{"compound": "Co impurity at the (20-21) symmetric tilt boundary with [1-210] tilt axis in hexagonal close-packed Ru", "system": "one solute atom per 0.72 nm²", "method": "DFT-PBEsol", "remark": "the same calculation in r2SCAN missed its lab check", "E_seg at the most favorable segregation site, relative to a substitutional site in bulk Ru (negative if bound) [eV]": -0.34}